Calculated properties

| compound | case | method | remark | shortest distance from the molecule's Mo to an inhibitor's H [Å] | precursor Mo height relative to the top of the undisturbed layer (highest heavy atom) [Å] | Bader net charge of the adsorbate [e] |
|---|---|---|---|---|---|---|
| bare W(110) | MoO2Cl2 adsorbed on a full inhibitor layer of acetic acid (bound by AcOH → C2H3O2* + ½ H2; 7.4 per nm²), 1.48 nm² cell | r2SCAN+rVV10 | the adsorbed precursor is ionized, so this holds only at about one per cell | 3.01 | 3.2 | -0.49 |